First-principles data

CH2ClI (space group #33), -0.5% biaxial strain in the (001) plane by PET-OMat-S+D3(BJ) (machine-learned potential) => strain energy 0.035 meV/atom, mean biaxial stress (tension positive) -0.055 GPa
Cu4KS3 (space group #123), +1% biaxial strain in the (001) plane by HSE03 (remark: doubtful: the k-mesh, or the interpolation on it, may be too coarse) => mean density of states in a window of roughly ±0.2 eV centred on EF 0.400 states/eV per atom
SrRu2Ge2 (space group I4/mmm) by MACE-MPA-0 (machine-learned potential) => E_form -0.5 eV per atom
Ge3Pu (space group #221) by PBEsol (remark: not the ground state) => mean magnitude of the group velocity on the Fermi surface 2.103 10⁵ m/s, spin polarization P close to the Fermi level 61.54 %, polycrystalline shear modulus in the Voigt-Reuss-Hill approximation 58.19 GPa, Young's modulus E in the Hill approximation 144.5 GPa, stiffness matrix element C11 160.2 GPa, stiffness matrix element C12 59.80 GPa
HgIn4Sb4Se (space group R3m), -0.8% uniaxial strain along [11-20] by r2SCAN => calculated VBM–CBM gap 0.0 eV
Al5Pt3Ti (space group #44), +3% uniaxial strain along [100] by WC => mean density of states in a window of roughly ±0.2 eV centred on EF 0.575 states/eV per atom
HfS6VZr (space group #8), spins alternating (001) planes by rVV10 => mean density of states in a window of roughly ±0.4 eV centred on EF 0.422 states/eV per atom, maximum local spin moment 1.052 μB, relative energy vs. FM start 2.80 meV per V atom
Br2I2Li2Zn (space group #1), +2% uniaxial strain along [010] by PBEsol => CBM effective mass 0.36 m_0
MgNi2O3 (space group #15) by MACE-MPA-0 (machine-learned potential) (remark: not the ground state) => compression modulus 162 GPa
Tl2SeCl4Br2 (space group I4/mmm), +1.5% biaxial strain in the (001) plane by r2SCAN => atomic volume 29 Å^3/atom
MgNi2Si3 (space group #139) by MS1 => mean density of states in a window of roughly ±0.4 eV centred on EF 0.471 states/eV per atom
Mn2SeTe (space group #59) by rSCAN (remark: not the ground state) => net spin moment 2.5 μB per atom